{"formula": "Rh2NiCuAl4", "sg": "Amm2", "case": "at a pressure of 10 GPa", "xc": "r2SCAN+rVV10+SOC", "density of electronic states g(E) within roughly 0.2 eV on either side of the Fermi level [states/eV per atom]": 0.350}
{"formula": "LaYSbBi", "sg": "R3m", "case": "+1% uniaxial strain along [11-20]", "xc": "r²SCAN", "density of electronic states g(E) within roughly 0.2 eV on either side of the Fermi level [states/eV per atom]": 0.105, "strain energy per atom [meV/atom]": 0.715, "σ (uniaxial, tension positive) [GPa]": 0.697}
{"formula": "ordered Hf0.2Zr0.8N", "sg": "I4/mmm", "case": "(001) in-plane biaxial strain of +2.4%, no out-of-plane cell relaxation", "xc": "r²SCAN", "density of electronic states g(E) within roughly 0.2 eV on either side of the Fermi level [states/eV per atom]": 0.342, "strain energy per atom [meV/atom]": 25.89, "mean in-plane normal stress in the tension-positive convention [GPa]": 13.81}
{"formula": "IrCoPb2", "sg": "P4/mmm", "xc": "r²SCAN", "density of electronic states g(E) within roughly 0.2 eV on either side of the Fermi level [states/eV per atom]": 0.564, "mean Fermi speed [10⁵ m/s]": 4.599, "spin polarisation of the electronic states near the Fermi level [%]": -21.73, "maximum site-projected spin moment [μ_B]": 1.716}